First-principles data

At the PBEsol on HSE06 geometries level, Sc_Ti–Na_Sr in tetragonal SrTiO3 (space group #140) (charge -1, spin 1/2, about C1 symmetry, nucleus: Na with 9 O at 2.52 to 2.89 Å, part of the defect, 2.74 Å from the atom with the most spin) (remark: this charge is never the stable one; some of the distortion may be the host's own; the isotropic part lacks core polarization) shows a ²³Na isotropic hyperfine coupling constant of -2.97 MHz and an anisotropic ²³Na hyperfine constant b (A∥ = a + 2b) of 0.45 MHz. According to DD-PBE0 on HSE06 geometries, Na_i–Sn_Si in quartz (SiO2) (space group #154) (charge 0, spin 1/2, about C1 symmetry, nucleus: Na with 6 O at 2.19 to 2.42 Å, part of the defect, 2.89 Å from the atom with the most spin) (remark: the isotropic part lacks core polarization) has a ²³Na isotropic hyperfine coupling constant of 0.93 MHz and an anisotropic ²³Na hyperfine constant b (A∥ = a + 2b) of 0.37 MHz. At the PBEsol on HSE06 geometries level, Na_Zn–Cu_Zn in wurtzite ZnO (space group #186) (charge 0, spin 1, about Cs symmetry, nucleus: Na with 4 O at 2.17 to 2.25 Å, part of the defect, 3.17 Å from the atom with the most spin) (remark: the isotropic part lacks core polarization) shows a ²³Na isotropic hyperfine coupling constant of -0.56 MHz and an anisotropic ²³Na hyperfine constant b (A∥ = a + 2b) of 0.70 MHz. At the r2SCAN on HSE06 geometries level, a Na_In center in zinc-blende InP (space group #216) (charge -1, spin 1/2, about C3v symmetry, nucleus: Na with 4 P at 2.66 to 2.79 Å, part of the defect, 2.79 Å from the atom with the most spin) (remark: the isotropic part lacks core polarization) shows a ²³Na isotropic hyperfine coupling constant of -0.66 MHz and an anisotropic ²³Na hyperfine constant b (A∥ = a + 2b) of 6.44 MHz. According to hybrid DFT (HSE06), Na on C's site in C (space group Fd-3m) (charge -2, spin 1/2, about C3v symmetry, nucleus: Na with 12 C at 1.86 to 2.57 Å, part of the defect, 1.86 Å from the atom with the most spin) (remark: the isotropic part lacks core polarization) has a ²³Na isotropic hyperfine coupling constant of -11.4 MHz and an anisotropic ²³Na hyperfine constant b (A∥ = a + 2b) of 38.2 MHz.